Calculated properties

triclinic C2H6N10O2 in P-1, (001) plane strained biaxially by -2% | r2SCAN+D4 (remark: doubtful) | mh* (harmonic average over directions) 3.910 mₑ
AuIn3Sb2Te2 in P-4m2 | GGA-PBEsol | min. optical phonon freq. at Γ (imag. as negative) 21.06 cm⁻¹
YbPdAs in P-62m | HSE (remark: 4f levels left out) | calculated band-gap energy 0.0 eV
Cd6SSeTe4 in Cm | Stillinger-Weber (force field) | mean atomic volume 35 Å³ per atom
cubic platinum diphosphide in Pa-3, at the lattice parameters of PtAs2 | HSEsol | calculated direct band gap 1.457 eV
tetragonal CdNaSi in P4/nmm | r²SCAN | N(E) within ~0.2 eV of EF 0.357 states/eV per atom
Au2In2Sb in P-3m1 | r²SCAN (remark: doubtful) | N(E) within ~0.2 eV of EF 0.359 states/eV per atom
trigonal Bi2KLaLi2 in P-3m1 | r²SCAN | ΔHf -0.9 eV atom⁻¹
monoclinic Co2Ni2PdPt5 in P2/m | EAM (force field) | bulk modulus B 238 GPa
triclinic CrWZr10 in P-1, (001) plane strained biaxially by +1.6% | r²SCAN (remark: doubtful: the result may have an error that comes from the set-up or the analysis) | longest Zr bond length in the first coordination shell 3.679 Å
tetragonal AlNb2Ta in P4/mmm | PET-OMat-S (machine-learned potential) (remark: without LO-TO splitting) | highest phonon wavenumber at q = 0 (without LO–TO splitting) 286 cm⁻¹
trigonal BiCl6KMn in P312 | TASK | largest atomic spin magnetic moment 4.619 Bohr magnetons